Calculated properties

formula	symmetry	system	theory	remark	formation enthalpy [eV/atom]
V2CO	P-6m2	-	DFT-PBE	doubtful	-1.2
SnSiC2	R3m	-	SevenNet-l3i5 (machine-learned potential)	-	0.4
Al8Se7S	P3m1	-	optB86b-vdW	doubtful: it includes the strain energy of another functional's geometry	-0.8
In2AgNi3	I4mm	-	SevenNet-0 (machine-learned potential)	-	0.0
MgSrTe2	P4/mmm	-	DFT-PBEsol	-	-1.2
InGaAlAs3	Cm	-	PET-OMAD-S+D3(BJ) (machine-learned potential)	-	-0.2
ZrSi3C2Ge2	Cm	-	MACE-MPA-0 (machine-learned potential)	-	0.0
Ge2SbInTe5	P3m1	P3m1-type order, 30% pairs of dissimilar atoms	DFT-r2SCAN	doubtful: it includes the strain energy of another functional's geometry	-0.1
Al4CoO7	C2/c	-	PBE+U	-	-3.1
IrCu2Al3	Fmm2	-	MACE-MPA-0 (machine-learned potential)	-	-0.3
ZrTeSe	P3m1	-	DFT (LDA)	-	-1.1
NbSiC2	P3m1	-	DFT-PBEsol	doubtful: it includes the strain energy of another functional's geometry	0.1